{"formula": "TaNb3N4", "sg": "Imm2", "case": "+2.4% biaxial strain in the (001) plane, other dimensions held", "xc": "GGA-PBEsol", "DOS near E_F (about ±0.2 eV) [states/eV per atom]": 0.205, "strain energy E_s [meV atom⁻¹]": 29.05, "average in-plane normal stress (+ tensile, − compressive) [GPa]": 17.82}
{"formula": "TiHfCN", "sg": "P4/mmm", "case": "-2.4% biaxial strain in the (100) plane", "xc": "LAK", "DOS near E_F (about ±0.2 eV) [states/eV per atom]": 0.271, "mean Fermi speed [10⁵ m/s]": 7.173}
{"formula": "CsCl-type IrAl", "case": "at p = 3 GPa", "xc": "GGA-PBEsol", "DOS near E_F (about ±0.2 eV) [states/eV per atom]": 0.257, "mean Fermi speed [10⁵ m/s]": 4.725}
{"formula": "Nb3RuN4", "sg": "P3m1", "case": "+1.5% biaxial strain in the (0001) plane, other dimensions held", "xc": "GGA-PBE", "DOS near E_F (about ±0.2 eV) [states/eV per atom]": 0.451}
{"formula": "WReS4", "sg": "P-6m2", "case": "at p = 2 GPa", "xc": "DFT-LDA", "DOS near E_F (about ±0.2 eV) [states/eV per atom]": 0.564}
{"formula": "C15 NbCr2", "sg": "Fd-3m", "xc": "DFT-LDA", "DOS near E_F (about ±0.2 eV) [states/eV per atom]": 1.118}
{"formula": "BaSrHgAs2", "sg": "P3m1", "xc": "GGA-PBEsol", "remark": "doubtful", "DOS near E_F (about ±0.2 eV) [states/eV per atom]": 0.106}
{"formula": "NbMoSe3Te", "sg": "P3m1", "case": "+2% biaxial strain in the (0001) plane", "xc": "r2SCAN+D3(BJ)", "remark": "doubtful: the average over energy may be far from the value at the Fermi level itself, and can even change the other way", "DOS near E_F (about ±0.2 eV) [states/eV per atom]": 0.512}
{"formula": "Hg2NI", "sg": "R3m", "case": "at 2 GPa", "xc": "r²SCAN", "DOS near E_F (about ±0.2 eV) [states/eV per atom]": 0.070}
{"formula": "ordered Hf0.5Zr0.5Br1.5Cl1.5", "sg": "P31m", "case": "at p = 2 GPa", "xc": "DFT-LDA", "remark": "doubtful: the average over energy may be far from the value at the Fermi level itself, and can even change the other way", "DOS near E_F (about ±0.2 eV) [states/eV per atom]": 0.365}
{"formula": "Pt2CuAl5", "sg": "Pm", "case": "ε_biax = +1.5% in the (010) plane", "xc": "r²SCAN", "DOS near E_F (about ±0.2 eV) [states/eV per atom]": 0.283, "strain energy E_s [meV atom⁻¹]": 1.896, "average in-plane normal stress (+ tensile, − compressive) [GPa]": 1.502}
{"formula": "TiNb2TaC4", "sg": "P2/m", "case": "+3.6% [010] uniaxial strain, lateral dimensions fixed", "xc": "r²SCAN", "DOS near E_F (about ±0.2 eV) [states/eV per atom]": 0.347, "strain energy E_s [meV atom⁻¹]": 24.19, "uniaxial normal stress (compression negative) [GPa]": 18.61}